DFT results

In3GaAsSb3 (Pm)
functional: PBEsol
Debye temperature Θ_D from the average sound velocity: 211.6 K

CsRb2InBr4 (P2/m), +3.6% uniaxial strain along [010], other dimensions held
functional: PET-MAD-S 1.6 (machine-learned potential)
E_strain: 3.726 meV/atom
uniaxial stress (+ tensile, − compressive): 0.753 GPa

Te5Se (P1)
functional: LDA
cell volume per atom: 29.6 Å³ per atom

Mg3GeS4 (I-42m), fixed Mg3GeSe4 cell
functional: HSE06
calculated lowest direct bandgap: 3.010 eV

pilsenite (Bi4Te3) (R-3m), at 1.5 GPa
functional: r²SCAN+D3(BJ)
min. optical phonon freq. at Γ (imag. as negative): 29.45 1/cm

La6Zn4AlSi (I4/mmm)
functional: PBEsol
average DOS within approximately ±0.4 eV of the Fermi level: 0.832 states/eV per atom

MgPtPdSn (F-43m)
functional: HSE06
average DOS within approximately ±0.2 eV of the Fermi level: 0.285 states/eV per atom
average band velocity magnitude at E_F: 11.84 10⁵ m/s
polycrystalline shear modulus in the Voigt-Reuss-Hill approximation: 40.12 GPa
modulus of elasticity (Hill average): 109.6 GPa
c11: 159.6 GPa
c12: 124.9 GPa

Cs2Mg2Au2SeS3 (Cm)
functional: LDA
remark: doubtful: it includes the strain energy of another functional's geometry
E_form: -1.07 eV per atom